First-principles data

ZnInGeAs3 (I-42d), (105) surface by r²SCAN => surface energy 0.69 J/m2
Li15AgTa16O48 (P-1), (001) surface by r²SCAN => surface energy 0.63 J/m2
EuGe2-type strontium digermanide (01-11) by r²SCAN => surface energy 0.60 J/m2
Th3Ge2 (P4/mbm), (211) surface by r²SCAN => surface energy 1.30 J/m2
ordered MgTe0.75Se0.25 (102) (I-42m, #121) by r2SCAN+rVV10 => surface energy 0.50 J/m2
Co20Ga3B6 (Fm-3m), (111) surface by r²SCAN => surface energy 2.01 J/m2
Ca2Cu2Ag (Cmmm), (041) surface by r²SCAN => surface energy 0.73 J/m2
Sn2PdNa6 (10-11) (R-3m, #166) by DFT-LDA => surface energy 0.34 J/m2